Computed values

A Br atom (bonded to Zn of the surface; accepting an H bond from S) of reacted HBr (split into Br (on Zn) and H (on S)) on bare zinc-blende ZnS(110) (coverage 0.82 × 10¹⁴ cm⁻²) was studied in PBEsol ΔSCF on r2SCAN+rVV10 geometries (remark: its lab check passed, but had no case like this; other products may be lower), where its Br 3d5/2 core ionization energy (relative to the vacuum level of the surface with no adsorbate, calibrated using one experimental peak) equals 73.70 eV. A Br atom (in Br3Zr; bonded to Zr, and to Zr of the surface; accepting an H bond from O) of the adsorbed product of the step O-H* + ZrBr4 → O-ZrBr3* + HBr on monoclinic ZrO₂(1̄11) hydroxylated to 4.5 bridged OH groups/nm² (coverage 0.75 × 10¹⁴ cm⁻²) was studied in HSE06 ΔSCF on r2SCAN+rVV10 geometries (remark: its lab check passed, but had no case like this; the product may have lower forms), where its Br 3d5/2 core ionization energy (relative to the vacuum level of the surface with no adsorbate, calibrated using one experimental peak) equals 73.63 eV. Within PBEsol ΔSCF on r2SCAN+rVV10 geometries, a Br atom (in Br2Si; bonded to Si; one of 2 alike) of reacted SiBr4 (split into Br2Si (on Co and Si) and 2 × Br (on Co and Si)) on bare CoSi₂(111) slab whose topmost trilayer is Si–Co–Si (coverage 0.91 × 10¹⁴ cm⁻²) (remark: its lab check passed, but had no case like this; other products may be lower) is found to have a Br 3d5/2 core-level binding energy relative to E_F (calibrated against one experimental peak) of 68.95 eV. A Br atom (bonded to Si) of intact adsorbed SiBr4 on (2×2)-O/Ru(0001) (0.25 ML, hcp hollow) (coverage 0.99 × 10¹⁴ cm⁻²) was studied in r2SCAN ΔSCF on r2SCAN+rVV10 geometries (remark: its lab check passed, but had no case like this; at best metastable, as a reacted form is lower), where its Br 3d5/2 core-level binding energy relative to E_F (calibrated against one experimental peak) equals 69.38 eV. Within HSE06 ΔSCF on r2SCAN+rVV10 geometries, a Br atom (bonded to H, and to Hf of the surface) of intact adsorbed HBr on fluorinated m-HfO₂(001) with 7.6 bridging F/nm² (coverage 0.95 × 10¹⁴ cm⁻²) (remark: its lab check passed, but had no case like this; one of several forms of this termination; the surface is metastable, as it has a lower form; at best metastable, as a reacted form is lower) is found to have a Br 3d5/2 core ionization energy (relative to the vacuum level of the surface with no adsorbate, calibrated using one experimental peak) of 77.02 eV.